We ran r2SCANh on Bi₂LaO₄I (space group P4/mmm) and found that its calculated smallest direct gap is 2.519 eV. We ran DFT-PBEsol on V₂S₃ (space group R3̄c) (at 4 GPa) and found that its average volume per atom is 14.5 A^3/atom. We ran evGW@r2SCAN on PbTi2O5 (space group Pmmn) and found that its calculated energy band gap is 5.18 eV. We ran DFT-r2SCAN on Cu2SiSeTe2 (space group Cmc21) and found that its calculated energy band gap is 0.49 eV. We ran MACE-MPA-0 (machine-learned potential) on RhCu2Mg3 (space group P4/mmm) and found that its C44 is 56.44 GPa, its ν_VRH is 0.279, its polycrystalline longitudinal sound velocity is 4.864 km s⁻¹, its v_t (polycrystal) is 2.694 km s⁻¹ and its Debye temperature from elastic constants is 358.5 K. When MgSb₂O₆ (space group P3̄1m) is calculated with r2SCAN+D3(BJ)-ATM, the minimum optical phonon frequency ω_min at the Γ point (imaginary modes negative) is 121.5 cm^-1, the mean high-frequency relative permittivity is 3.536, the long-wavelength index of refraction (isotropic average) is 1.881 and the n_e − n_o is -0.191. In experiments on MgSb2O6 (bystromite, P42/mnm), the refractive index is 1.885 (at 589 nm). When 3R-WSe₂ (+1% biaxial strain in the (0001) plane, other dimensions held) is calculated with rev-vdW-DF2, the strain energy per atom is 2.350 meV/atom and the average in-plane stress (σ_xx + σ_yy)/2 (tensile > 0) is 2.223 GPa. When ScNbC2 (space group R-3m) is calculated with AM05, the D(E) averaged from about 0.2 eV below to about 0.2 eV above E_F is 0.162 states/eV per atom and the avg. Fermi velocity v_F is 5.359 10⁵ m/s. When Co₂NiGe₂ (space group P3m1) is calculated with OFR2, the formation energy per atom is -0.14 eV atom⁻¹. When CrZnSn2O6 (space group R3) is calculated with DFT-HSE06, the calculated energy band gap is 0.00 eV. We ran DFT-PBEsol on Hf₂PbSrO₆ (space group Imm2) (remark: without LO-TO splitting) and found that its maximum zone-center phonon frequency (no LO-TO splitting) is 801 cm^-1. When CrTa₃ (space group Immm) is calculated with DFT-r2SCAN, the minimum optical phonon frequency ω_min at the Γ point (imaginary modes negative) is 132.8 cm^-1. When AuBa₂As (space group R3̄m) is calculated with DFT-HSE06, the electron effective mass is 0.30 m_e. When InAgAu₂Cu (space group P3m1) is calculated with DFT-PBEsol, the formation energy per atom is 0.00 eV atom⁻¹. We ran DFT-r2SCAN on Ag₂CaSe₂ (space group P3̄m1) and found that its formation energy per atom is -0.99 eV atom⁻¹. We ran DFT-r2SCAN on Sn₂Be₂P₃As (space group C2) (-1.2% biaxial strain in the (001) plane) and found that its minimum optical phonon frequency ω_min at the Γ point (imaginary modes negative) is 98.32 cm^-1. When La2NiCuC (space group P4/mmm) is calculated with DFT-PBEsol, the bulk elastic modulus is 92 GPa. When Ga₂STe₂ (space group Imm2) (at 6 GPa) is calculated with PET-MAD-S 1.6 (machine-learned potential), the average volume per atom is 24.9 A^3/atom. When ZnMg₃Te₄ (space group R3̄m) is calculated with WC, the formation energy per atom is -0.66 eV atom⁻¹. We ran DFT-HSE06 on La₂Na₂SeS₃ (space group Cm) and found that its calculated energy band gap is 3.23 eV. We ran DSH on Hf₂Y₂O₇ (space group C2/m) and found that its calculated smallest direct gap is 7.606 eV. When RhPt2Cu (space group Pmmm) (on the lattice of CoPt2Cu) is calculated with DFT-PBEsol, the minimum optical phonon frequency ω_min at the Γ point (imaginary modes negative) is 107.8 cm^-1. We ran DFT-PBEsol on GaAg₂Pd₂ (space group Fmmm) (remark: doubtful) and found that its cell parameter along the c axis is 18.25 Å. When Ta4Re (space group R-3m) is calculated with HSE03, the D(E) averaged from about 0.2 eV below to about 0.2 eV above E_F is 0.743 states/eV per atom.